Crystal, Symmetry, Case, Method, Average outward movement of the atoms coordinating the defect site [Å], Largest host-atom relaxation distance [Å]
CuPt-ordered InGaP2, R3m, "neutral P vacancy (next to 1 Ga and 3 In), under +1.5% of biaxial strain in the (0001) plane ({111} on the underlying cubic axes), 28-atom cell", DFT (PBE), -0.182, 0.404